Simulation summary

| Formula | Case | Functional | Remark | O 1s XPS binding energy shift (initial-state approximation) referenced to the mean of all O sites in the defect-free film [eV] | O 1s binding energy shift in the initial-state approximation, relative to the same atom without the defect [eV] |
|---|---|---|---|---|---|
| amorphous InGaZnO4 cooled from the melt at 270 K/ps | O atom (bonded to 3 In and 1 Ga; 3.01 Å from the defect) at an O vacancy holding one H (charge -1; as H on metal; the missing O was bonded to 2 In and 1 Ga; nearest metals Zn at 1.5 Å, In at 1.9 Å, Zn at 2.1 Å, Zn at 2.6 Å and Ga at 3.0 Å) | r²SCAN | not checked against measurements; a learned potential made the glass; metals trap two of the electrons, and in HSE06 such forms are almost never as stable as charge +1; includes a lasting rearrangement of the glass; without the cell's charged background, about 0.2 eV higher per unit of positive charge; with the core hole its sign may differ | 0.63 | 0.12 |